Simulation summary

## ordered Ti0.5Zr0.5O2 (space group No. 12), [001] axis strained uniaxially by -3%
r2SCAN results
volume: 13.2 Å³ per atom

## Ba2PtCuAl4 (space group Amm2)
PBEsol results
remark: without LO-TO splitting
highest zone-center phonon: 331 cm⁻¹

## Ge2Sn3ZnO6 (space group No. 99)
r2SCAN results
electron effective mass: 0.39 electron masses

## ordered Sn2.5Si0.5C2 (space group No. 8)
SevenNet-0 (machine-learned potential) results
volume: 18.7 Å³ per atom

## TiAg (space group No. 166)
PET-OMat-S (machine-learned potential) results
shear modulus (Hill average): 29.78 GPa
Young's modulus (Hill average): 81.51 GPa
energy relative to the P4/mmm structure: 48.99 meV/atom
Poisson's ratio (Hill average): 0.369
longitudinal speed of sound in a polycrystal: 4.373 km/s
transverse speed of sound in a polycrystal: 1.995 km/s

## Ru3RhPt2 (space group No. 156)
r2SCAN results
volume: 14.2 Å³ per atom

## Co2AlInO8 (space group P-1)
r2SCAN results
magnetic moment: 0.33 μB per atom

## CoS (space group No. 87)
r2SCAN+SOC results
density of states within about 0.2 eV of the Fermi level: 0.686 states/eV per atom

## Ti6MoCo5 (space group No. 71)
PBEsol results
magnetic moment: 0.16 μB per atom

## Ge2Ga2Te5 (space group No. 164)
HSE12s results
density of states within about 0.2 eV of the Fermi level: 0.271 states/eV per atom

## Ta3NbW2Co2 (space group No. 25), same cell size and shape as Ta3NbW2Ru2
LDA results
magnetic moment: 0.00 μB per atom

## Cd2PbSe2Te (space group No. 156), same cell size and shape as Cd2HgSe2Te
PBEsol results
onset of strong absorption (10 per μm): 1.716 eV
reflectance at 589 nm: 30.70 %
refractive index at 589 nm: 3.278
extinction coefficient at 589 nm: 0.787
refractive index at 193 nm: 1.498
extinction coefficient at 193 nm: 1.938

## Zn4Be3Se3Te4 (space group No. 160)
PET-MAD-S 1.6 (machine-learned potential) results
bulk modulus: 56 GPa

## Li2CdTe2 (space group P21/m), at 1 GPa
r2SCAN+rVV10 results
calculated band gap: 1.04 eV

## Nb6MoRu (space group No. 139), shear strain of +3.6% between the [110] and [001] directions
LDA results
calculated band gap: 0.00 eV

## Co3Pt4Cu5 (space group No. 156)
PBEsol results
transverse speed of sound in a polycrystal: 2.400 km/s
elastic Debye temperature: 343.8 K